[PET-OMAD-S (machine-learned potential)] delafossite CoO2Pt: volume = 10.1 Å³ per atom